First-principles data

Ge at the Σ9 (114)[1-10] symmetric tilt grain boundary in fcc Rh (substituting for Rh 1.1 Å from the boundary plane, one solute atom per 1.23 nm²) was studied in r2SCAN (remark: this method missed its lab check), where its ΔE_seg (bulk Rh substitutional reference, negative = exothermic segregation) equals -0.26 eV. Al at the Rh(111)/bilayer graphene coincidence interface (substituting on the most open Rh site, one solute atom per 0.81 nm², matched at 13:16 surface cells, rotated by 13.9°, graphene strained by -1.6% and -1.6%) was studied in r2SCAN+rVV10 (remark: not checked against measurements; an idealized interface, with no sites tried inside the graphene), where its ΔE_seg (bulk Rh substitutional reference, negative = exothermic segregation) equals -0.22 eV. Cr at the coincidence interface of Rh(111) with Al-terminated α-Al2O3(0001) (one solute atom per 0.75 nm², matched at 3:1 surface cells, rotated by 30°, Al2O3 strained by -2.2% and -2.2%) was studied in r2SCAN (remark: not checked against measurements; an idealized interface, with no sites tried inside the Al2O3; the cell's two interfaces act on each other across the thin layer; the host has moments that may be an artifact), where its min E_seg vs. substitutional solute in bulk Rh (E_seg < 0: segregation favored) equals -0.28 eV. the Rh(111)/Si-terminated 3C-SiC(111) coincidence interface containing Zr (substituting on the most open Rh site, one solute atom per 0.75 nm², matched at 4:3 surface cells, rotated by 30°, SiC strained by 0.7% and 0.7%) was studied in r2SCAN (remark: not checked against measurements; an idealized interface, with no sites tried inside the SiC), where its ΔE_seg (bulk Rh substitutional reference, negative = exothermic segregation) equals 1.03 eV. Within RPBE, Ru at the coincidence interface of Rh(111) with N-terminated TiN(111) (one solute atom per 1.00 nm², matched at 16:13 surface cells, rotated by 13.9°, TiN strained by -0.4% and -0.4%) (remark: not checked against measurements; an idealized interface, with no sites tried inside the TiN) is found to have a min E_seg vs. substitutional solute in bulk Rh (E_seg < 0: segregation favored) of -0.10 eV. Within PBEsol, nickel segregated at the Rh(111)∥Ti(0001) coincidence interface (one solute atom per 1.00 nm², matched at 16:13 surface cells, rotated by 13.9°, Ti strained by 1.6% and 1.6%) (remark: not checked against measurements; an idealized interface, with no sites tried inside the Ti; a lower structure may exist) is found to have a min E_seg vs. substitutional solute in bulk Rh (E_seg < 0: segregation favored) of -0.23 eV.